bare Ru(0001) vs. methylated a-SiO₂ as a SiOCH model (2.8 nm⁻² Si-CH₃, 1.4 nm⁻² OH), initial uptake of bis(ethylcyclopentadienyl)ruthenium after the inhibitor 2,2,6,6-tetramethyl-3,5-heptanedione (enol) (100 Pa; a full layer wherever it stays), p_precursor = 10 Pa by transition-state theory on rev-vdW-DF2//r2SCAN+rVV10 (no better than guessing on published processes) (remark: this method missed its lab check on sticking probabilities; first steps on ideal surfaces, not a film's selectivity; one patch of a glass that a learned potential made; the slab may have a lower form; this approach missed its lab check on selectivity; uptake on Ru(0001) is rough; uptake on SiOCH may be too high) => log10 of the uptake rate ratio of Ru(0001) to SiOCH at 250 °C 1.8, log10 of the uptake rate ratio of Ru(0001) to SiOCH at 350 °C 0.7